| Crystal | Case | Functional | Remark | Result |
|---|---|---|---|---|
| substrate-free HfO2 film 6 cation layers thick, cut parallel to the (001) plane of the monoclinic P21/c crystal | double-sided HF adsorption, 2 per side per 26 Å² cell | r2SCAN on r2SCAN+rVV10 geometries | not checked against measurements; sensitive to the arrangement of H | magnitude of the difference between its faces' vacuum levels 0.58 eV |
| substrate-free Hf0.5Zr0.5O2 film 2 cation layers thick, cut parallel to the (001) plane of the monoclinic P21/c crystal | alternating planes of hafnium and zirconium, uptake of 2 H2O per 27 Å² cell on each face | LDA on r2SCAN+rVV10 geometries | not checked against measurements; sensitive to the arrangement of H | magnitude of the difference between its faces' vacuum levels 0.21 eV |
| vacuum-separated ZrO2 (010) slab containing 6 cation planes and constructed from the non-centrosymmetric orthorhombic structure (space group Pca2_1) | polar axis: c, adsorbed H2O: 4 per face, cell area: 27 Å² | HSE06 on r2SCAN+rVV10 geometries | not checked against measurements; some molecules are loosely bound and turn easily; sensitive to the arrangement of H | magnitude of the difference between its faces' vacuum levels 1.53 eV; change in ionisation energy from the bare film (from the bulk band edge, mean of both faces) -0.60 eV |